Calculated properties

crystal & functional & remark & defect formation energy [eV] \\
\hline
uncomplexed niobium point defect in the polar HfO$_2$ polymorph with μ(O) at −3.5 eV relative to its reference & HSE06 & Fermi level 2 eV below the conduction edge & 0.181 \\